DFT results

DFT (PBEsol) run on Fe3Ni8 (C2/m) finished: bulk modulus = 223 GPa
MACE-MPA-0+D3(BJ) (machine-learned potential) run on potassium indium oxide KInO₂ (P6₃/mmc) finished: bulk modulus = 86 GPa
PET-OMAD-S (machine-learned potential) run on BaCaCdAsBi (Cmc21) finished: bulk modulus = 37 GPa
PET-OMat-S (machine-learned potential) run on Pd-Ni compound Pd₃Ni₄ (R3m) finished: bulk modulus = 182 GPa
DFT (PBEsol) run on titanium platinum oxide TiPtO₄ (I4₁md) finished: bulk modulus = 244 GPa
MACE-MPA-0 (machine-learned potential) run on SnCa₆SiO₂ (I4/mmm) finished: bulk modulus = 58 GPa
DFT (PBEsol) run on Rh-Co-Ni-Al compound RhCoNiAl₃ (P3m1) finished: bulk modulus = 188 GPa
PET-OMAD-S (machine-learned potential) run on TaWMo2Ge4Si4 (Imm2) finished: bulk modulus = 183 GPa
DFT (PBEsol) run on Sn₂InPd₂RhY₃ (Amm2) finished: bulk modulus = 107 GPa
DFT (PBEsol) run on zirconium iron phosphide ZrFeP (Pnma) finished: bulk modulus = 219 GPa
PET-OMat-S (machine-learned potential) run on tantalum nickel platinum silicide Ta₄NiPt₃Si₄ (P4̄3m) finished: bulk modulus = 172 GPa
DFT (PBEsol) run on Ti-Ni compound TiNi₅ (F4̄3m) finished: bulk modulus = 217 GPa